Calculated properties

PdSnS (Pca21), (010) surface, 6.1 Å film | DFT-HSE06 | theoretical electronic band gap 0.00 eV
Hf3N (P6322), (11-20) surface, 11.0 Å film | DFT-PBEsol | surface formation energy 2.77 J/m^2
IrSb₂ (P2₁/c), (010) face, 6.6 Å thick film | DFT (LDA) | electron affinity χ 4.57 eV
TiMn₂Sb (Fm3̄m), Bi_Sb, substitution level 1/8 | SOGGA | electronic DOS in a window of about ±0.4 eV centered on the Fermi energy 0.812 states/eV per atom | near-EF spin polarization -50.05 % | net μ_spin per cell 7.503 μB | largest atomic spin magnetic moment 0.630 μB
Ca₄Pd₃Sb₈ (P4̄m2), Cd_Pd (site 2 of 3), substitution level 1/6 | DFT (LDA) | electronic DOS in a window of about ±0.4 eV centered on the Fermi energy 0.627 states/eV per atom
Hf₂Pt₂Se₃Te₅ (P1), Fe_Pt (site 2 of 2), substitution level 1/4 | rVV10 | substitution energy 0.86 eV
Ag₂Zn₂Sn (P4/mbm) | DFT-HSE06 (remark: doubtful: it includes the strain energy of another functional's geometry) | E_f 0.07 eV atom⁻¹
Ta₈Ir (I4/mmm), (110) face, 6.8 Å thick film | DFT-r2SCAN | surface formation energy 2.90 J/m^2